Calculations on Rh₆Zn₅Ge [Cmmm] with r2SCAN yield an average QTAIM charge of Rh of -0.48 e, an average QTAIM charge of Zn of 0.48 e and an average QTAIM charge of Ge of 0.49 e.
With r2SCAN, we obtain for Pd₅Cu₃ [Cmmm] an average QTAIM charge of Pd of -0.17 e and an average QTAIM charge of Cu of 0.28 e.